Computed values

DFT-HSE06 run on monoclinic ZrO2 (space group P21/c), vanadium (V, which isn't a vacancy) on Zr's site, charge 0, spin 1/2, about C1 symmetry, nucleus: V with 6 O at 1.76 to 2.35 Å, part of the defect and with the most spin (remark: transition-metal guests' couplings missed their lab check; the orbital term is left out, and may be large) finished: isotropic hyperfine constant a_iso of vanadium-51 = -126 MHz, b(⁵¹V) (A∥ = a + 2b) = -109 MHz